Q: What does RPBE ΔSCF on r²SCAN+rVV10 geometries give for a surface Mo atom (bonded to O and 10 Mo, and to O of the adsorbate; 1.1 Å below the adsorbate-free surface's top heavy atom) beside reacted dicobalt hexacarbonyl tert-butylacetylene (rearranged) on Mo(110), with half a layer of O in threefold hollows (2×1) (coverage 0.55 per nm²) (remark: its lab check passed, but had no case like this; other products may be lower)?
A: The core-level Mo 3d5/2 binding energy (from the Fermi level, calibrated to one measured line) is 228.20 eV and the core-level Mo 3d5/2 binding-energy shift (relative to the substrate's own line) is 0.31 eV.